Calculations on Ta substituting for Pt in Pt2B (P63/mmc) (1 in 16) with BLYP (remark: doubtful: it includes the strain energy of another functional's geometry) yield an energy of substitution of -0.59 eV. With PET-MAD-S 1.6 (machine-learned potential), we obtain for As substituting for Si in Co2ZrSi2 (I4/mmm) (1 in 10) an energy of substitution of 0.47 eV. Calculations on substitutional Ga on the Ge site (site 2 of 3) in trigonal ZrNi6Ge6 (P-31m) (on 1 of 18 sublattice sites) with r²SCAN yield an energy of substitution of -0.43 eV. With HSE, we obtain for substitutional I on the Se site (3-fold site) in monoclinic Ga5P3Se3 (Pm) (on 1 of 9 sublattice sites) (remark: doubtful: it includes the strain energy of another functional's geometry) an energy of substitution of 2.21 eV. With r²SCAN+rVV10+SOC, we obtain for substitutional Si on the Ga site in hexagonal Zr2Pt2GaAl (P-6m2) (on 1 of 6 sublattice sites) (remark: doubtful: it includes the strain energy of another functional's geometry) an energy of substitution of -0.10 eV. With MACE-MPA-0 (machine-learned potential), we obtain for substitutional W on the Zr site in tetragonal ZrTa2Si2 (P4/mbm) (on 1 of 6 sublattice sites) an energy of substitution of 0.77 eV. With HSE, we obtain for substitutional Sb on the Se site in tetragonal Ba2Ag2NiO2Se2 (I4/mmm) (on 1 of 8 sublattice sites) (remark: doubtful: it includes the strain energy of another functional's geometry) an energy of substitution of 2.38 eV. With GGA-PBEsol, we obtain for Cu substituting for Pd (next to 4 Mn and 8 Pt) in MnPt4Pd3 (C2/m) (1 in 12) an energy of substitution of -0.04 eV. Calculations on Zr substituting for W in TaW2Mo5 (I4/mmm) (1 in 8) with GGA-PBEsol yield an energy of substitution of -0.05 eV. With rMS-RPBEl, we obtain for substitutional P on the S site in rhombohedral HgCdSTe (R3m) (on 1 of 7 sublattice sites) an energy of substitution of 1.04 eV. With SCAN+rVV10, we obtain for substitutional Ba on the Na site in rhombohedral NaBiF6 (R-3) (on 1 of 4 sublattice sites) (remark: doubtful: it includes the strain energy of another functional's geometry) an energy of substitution of -3.86 eV. Calculations on substitutional Pb on the Sb site in cubic BaSrAgSb (F-43m) (on 1 of 8 sublattice sites) with r²SCAN (remark: doubtful) yield an energy of substitution of 1.16 eV. Calculations on substitutional Ge on the C site in tetragonal YC2 (I4/mmm) (on 1 of 16 sublattice sites) with HSE yield an energy of substitution of 2.10 eV. Calculations on substitutional S on the As site (site 3 of 5) in monoclinic In4Al4As5Sb3 (Cm) (on 1 of 10 sublattice sites) with MACE-MPA-0 (machine-learned potential) yield an energy of substitution of -0.51 eV. With r²SCAN, we obtain for substitutional I on the Cl site in cubic TlMnCl3 (on 1 of 18 sublattice sites) an energy of substitution of 1.31 eV. Calculations on substitutional Na on the Ge site in stannite Cu2CdGeSe4 (I-42m) (on 1 of 4 sublattice sites) with HSE (remark: doubtful: it includes the strain energy of another functional's geometry) yield an energy of substitution of 2.21 eV. Calculations on substitutional Mo on the Ti site (site 1 of 3) in tetragonal HfTi3C2N2 (P4mm) (on 1 of 12 sublattice sites) with r²SCAN+rVV10 yield an energy of substitution of 3.14 eV. Calculations on substitutional Zn on the Pt site (site 3 of 4) in tetragonal Pt9Pd2Au (P4/mmm) (on 1 of 36 sublattice sites) with MACE-MPA-0 (machine-learned potential) yield an energy of substitution of -1.33 eV. With SevenNet-0 (machine-learned potential), we obtain for substitutional Se on the N site (site 3 of 5) in triclinic Hf3Nb4C2N5 (P1) (on 1 of 10 sublattice sites) an energy of substitution of 3.61 eV. Calculations on substitutional Cd on the Al site in orthorhombic Nb4AlC2 (Cmcm) (on 1 of 4 sublattice sites) with HSE yield an energy of substitution of 1.76 eV. With GGA-PBEsol, we obtain for substitutional Sn on the P site (site 6 of 6) in orthorhombic In4Ga3P6As (Imm2) (on 1 of 12 sublattice sites) an energy of substitution of 1.52 eV. Calculations on substitutional Sb on the S site (site 4 of 4) in monoclinic Hg2ZnS2Se (Cm) (on 1 of 12 sublattice sites) with r²SCAN yield an energy of substitution of 2.16 eV. Calculations on substitutional Cu on the Rh site in rhombohedral Sc4Rh2CoZn (R-3m) (on 1 of 8 sublattice sites) with HSE yield an energy of substitution of 1.75 eV. With HSE, we obtain for substitutional Re on the Nb site in tetragonal NbRh (P4/mmm) (on 1 of 16 sublattice sites) (remark: doubtful) an energy of substitution of -0.35 eV.